First-principles data

* Ga2Mg2S5, 2D form, bilayer, one layer rotated by 180°, S directly above S: HSE06+D3 computed E_gap 2.49 eV